Computed values

Crystal; System; Theory; Remark; Calculated band gap (counting any defect levels) [eV]
polar orthorhombic (Pca21) HfO2 with V on 12.5% of the cation sites and compensating vacancies on 3.12% of the cation sites; stress-free, one quasi-random Hf27V4O64 cell; HSE06 on r2SCAN+rVV10 geometries; not checked against measurements; 3.44